First-principles data

- amorphous indium gallium oxide with an atomic In:Ga ratio of 1:2, Ga atom (bonded to 4 O; 3.18 Å from the defect) at an O vacancy holding one H (charge -1; as H on metal; the missing O was bonded to 1 In and 2 Ga; nearest metals Ga at 1.6 Å, In at 1.7 Å, Ga at 2.1 Å, Ga at 3.2 Å and Ga at 3.8 Å): r²SCAN (remark: such values missed their lab check; a learned potential made the glass; metals trap two of the electrons, and in HSE06 such forms are almost never as stable as charge +1) ⁷¹Ga QCC (C_Q) -12.1 MHz, electric field gradient asymmetry parameter 0.21